Compound; Space group; Theory; CBM effective mass [m₀]
Ga4P4Se3S13; P1; r2SCAN+rVV10; 1.13
NaZn3GaO5; P1; r2SCAN; 0.27
BeGa2Se4; I-42m; r2SCAN; 0.20
CsCuMgSe2; I-4m2; r2SCAN; 0.23
YH2Se2Br; P2_1/m; r2SCAN; 0.76
ZrSnS3; Pnma; r2SCAN+rVV10; 0.85
Hg2MoO4; P2/c; r2SCAN+rVV10; 0.73
Li11BiO7; C2/c; r2SCAN; 0.31
NbSCl; R3m; r2SCAN+D4; 1.00
dolomite-type SrSn(BO3)2; -; r2SCAN; 0.65
Cs2BiCuBr6; Fm-3m; r2SCAN+rVV10; 0.29
Na2SnTeO6; P2_1/c; r2SCAN; 0.50
Sr2CdAs2; Cmc21; r2SCAN; 0.15
Sn3O4; P21/c; r2SCAN+rVV10; 0.57
Ag3PS4; Pmn21; r2SCAN; 0.25
Tl2MoO4; Fddd; r2SCAN; 0.57
HfNbHS4; P63/mmc; r2SCAN+D4; 0.52
NaLaSe2; R-3m; r2SCAN; 0.65
LiMnSb; R-3m; r2SCAN; 1.18
K2O2; Immm; r2SCAN; 0.81
Li2BaSnS4; I-42m; r2SCAN+rVV10; 0.63
ZrCuSiAs-type LaMnAsO; P4/nmm; r2SCAN; 3.92
CaTa2O6; Pnma; r2SCAN; 1.54
Sc3Ni2PtBi3; I-4m2; r2SCAN+rVV10; 1.07